## 2H-WS2 in P63/mmc, N on S's site next to interstitial H, 2H polytype, at the measured lattice, charge 0, C3v symmetry
RPBE results
bond length N-H (at the defect): 1.020 Å

## conversion of adsorbed CpRh(cod) into adsorbed (cod)Rh(cyclo[CCHCHCHCH]) plus adsorbed H on rhodium (100), cod: 1,5-cyclooctadiene
r²SCAN+rVV10//rev-vdW-DF2 results
remark: the same calculation in rev-vdW-DF2 missed its lab check
activation barrier from the adsorbed reactant: 0.71 eV
energy of the transition state relative to the gas-phase reactant: -1.69 eV

## clean Ge(001) 2×1, neutral Se atom on Ge's site, slab model with a 1.28 nm² lateral cell
r²SCAN+rVV10 results
remark: this method missed its lab check; may include the trapping of the dopant's carrier
segregation energy from the ninth atomic layer to the top atomic layer (negative if favourable): -2.94 eV
segregation energy from the ninth atomic layer to the second atomic layer (negative if favourable): -1.41 eV
segregation energy from the ninth atomic layer to the third atomic layer (between the dimer rows) (negative if favourable): -0.44 eV
segregation energy from the ninth atomic layer to the third atomic layer (under a dimer row) (negative if favourable): -1.04 eV
segregation energy from the ninth atomic layer to the fourth atomic layer (between the dimer rows) (negative if favourable): -0.39 eV
segregation energy from the ninth atomic layer to the sixth atomic layer (negative if favourable): -0.20 eV

## Tm-substituted polar orthorhombic ZrO2 with Tm on 6.25% of cation sites and 1.56% of the O sites vacant to compensate it, relaxed lattice parameters and positions (zero stress), one Zr30Tm2O63 SQS, no configurational averaging
PBEsol results
remark: not checked against measurements
mean optical permittivity: 5.42

## Ir in Fm-3m, cleavage through a sheet of Mo on Ir sites in the (111) plane, 3.91 Mo atoms/nm² (1 per 4 primitive surface cells), charge-neutral supercell, cleaved between atomic layers 2.22 Å apart
r2SCAN results
rigid separation energy (at a rigid opening of 0.25 Å): 0.571 J/m²
rigid separation energy (at a rigid opening of 0.45 Å): 1.409 J/m²
rigid separation energy (at a rigid opening of 0.65 Å): 2.263 J/m²
rigid separation energy (at a rigid opening of 0.9 Å): 3.176 J/m²
rigid separation energy (at a rigid opening of 1.4 Å): 4.371 J/m²
rigid separation energy (at a rigid opening of 2.2 Å): 5.124 J/m²

## β-Si3N4(0001) surface with 6.0 NH2/nm² and 6.0 NH/nm², reaction N-H* + Si2H6 → N-SiH2(SiH3)* + H2 (first ligand exchange), simulation box cross-sectional area: 1.50 nm2
transition-state theory on HSE06-D3(BJ)//r²SCAN+rVV10 with a ωB97M-V cluster correction results
remark: r2SCAN+rVV10 missed its lab check on barriers
log10 of the rate constant of crossing the barrier in s⁻¹ (from the adsorbed state, 300 °C): -0.6
log10 of the rate constant of crossing the barrier in s⁻¹ (from the adsorbed state, 400 °C): 1.3

## an As vacancy near the interface of Al2O3 on As-terminated GaAs(001), 9.4 Å into the GaAs from interface 1, the upper As-terminated (001) face of GaAs against Al2O3, at a site bonded to 4 Ga
HSE06 results
remark: one site in one model; one charge is only metastable; this method missed its lab check
transition level above valence band of amorphous Al2O3 (+2/+1): 3.63 eV
transition level below conduction band of amorphous Al2O3 (+2/+1): 1.80 eV

## anatase TiO2 in I41/amd, Cr on Ti's site, net spin 2 μB at charge 0 and 3 μB at charge -1
r2SCAN results
remark: such values missed their lab check
relaxation energy (charge 0, from the geometry of charge -1): 0.86 eV
Huang Rhys factor (charge 0, from the geometry of charge -1): 15
effective phonon energy (charge 0, along the 0/-1 configuration coordinate): 48 meV
relaxation energy (charge -1, from the geometry of charge 0): 0.95 eV
Huang Rhys factor (charge -1, from the geometry of charge 0): 18
effective phonon energy (charge -1, along the 0/-1 configuration coordinate): 47 meV

## Si→C substitution at the coincident-site-lattice interface of C54 TiSi2(001) and TiN(111) with Ti termination, energetically preferred site, 1.38 nm² of interface per solute atom, supercell of 7:19 surface unit cells, rotated 4.2°, strain on TiN -3.1% and -3.6%, cell setting with a shortest and c longest
r2SCAN results
remark: an idealized interface, with no sites tried inside the TiN; may not be fully relaxed; the host has moments that may be an artifact; the interface was relaxed in a higher electronic state
shortest C-Si distance from the solute: 1.85 Å
shortest C-Ti distance from the solute: 2.13 Å
Bader charge of the C solute: -2.39 e
Voronoi volume of the C solute: 11.5 Å³

## gas-phase abstraction Ni(Me-amd)2 + H → Ni(CH3NC(CH3)NCH2)(Me-amd) + H2, Me-amd: N,N'-dimethylacetamidinate
ωB97X-D3(BJ) results
remark: spin-contaminated
activation entropy at 298 K and 1 bar (from separated reactants, doublet path): -108.9 J/(mol K)
zero-point contribution to the activation enthalpy (from separated reactants, doublet path): 4.3 kJ/mol

## TaC(001)/m-HfO2(001)/TaC(001) MIM structure, O atom (bonded to 3 Hf at 2.11 to 2.25 Å and 1 Ta at 2.23 Å; 3.8 Å from the defect's centre; 2.2 Å into the monoclinic HfO2(001) from the electrode's outer plane) at an O vacancy (2.1 Å into the monoclinic HfO2(001) from the electrode's outer plane) in a stack
PBEsol ΔSCF on r²SCAN geometries results
remark: atoms' shifts narrowly missed their lab check; one small model of the interface; the stack has a lower, rebuilt form; atoms move off their sites
core-level O 1s binding-energy shift (relative to the same atom without the defect): 0.67 eV
initial-state part of the O 1s shift (relative to the same atom without the defect): 0.67 eV
final-state (screening) part of the O 1s shift (relative to the same atom without the defect): 0.00 eV

## Si(SiH3)2F-SiH3 + OH⁻ + N(CH3)4⁺ (aqueous Si–Si cleavage, Si cluster model), with 3 extra water molecules treated explicitly, 1 mol L⁻¹ preassembled etchant, via an associative pathway
ωB97M-V/C-PCM//B3LYP-D4 results
remark: this method missed its lab check; in ωB97M-V/SMD it lies below a neighboring minimum, so is no barrier from that side; a structure keeps a stray imaginary mode
Gibbs energy of the first transition state relative to the separated reactants (Si-O forms and H transfer, 25 °C): 13.1 kJ/mol

## CoSi2 in Fm-3m, Cd on Co's site, rich limits set by the pure elements or spontaneous vacancies, ignoring other compounds
RPBE on r²SCAN geometries results
remark: not checked against measurements
solution energy (Co-rich, Cd from bulk Cd): 3.85 eV
solution energy (Si-rich, Cd from bulk Cd): 2.62 eV

## cleavage of the Si–O bond of a Si(OH)2-O unit in the ring cluster Si(OH)2O(SiH2O)4 (modelling SiO2) by H3PO4 in the presence of H3O⁺ in aqueous solution, 3 additional explicit water molecules, 1 M preassociated etchant, alternative associative pathway, not the lowest path found
ωB97M-V/C-PCM//B3LYP-D4 results
remark: this method missed its lab check; the vibrations don't confirm a saddle
Gibbs energy barrier at 25 °C (largest rise from the reactants or any minimum reached first): 84.4 kJ/mol

## tetragonal (P42/nmc) ZrO2 with Y on 3.12% of the cation sites, Gd on 3.12% of the cation sites and compensating vacancies on 1.56% of the O sites, stress-free, one quasi-random Zr30YGdO63 cell
HSE06 on r²SCAN+rVV10 geometries results
remark: the same calculation in r2SCAN+rVV10 missed its lab check
energy relative to the polar Pca21 phase: 4.9 meV per formula unit

## a-InGaZnO (In:Ga:Zn = 2:1:1), Zn atom (bonded to 4 O; to 5 O without the defect; 2.46 Å from the defect) at interstitial H (charge +1; as a hydroxyl; nearest metals Zn at 2.5 Å, In at 2.5 Å, Ga at 2.7 Å, In at 2.7 Å and In at 2.9 Å)
LAK on r²SCAN geometries results
remark: such values missed their lab check; a learned potential made the glass; includes a lasting rearrangement of the glass
quadrupole coupling C_Q of ⁶⁷Zn: -11.6 MHz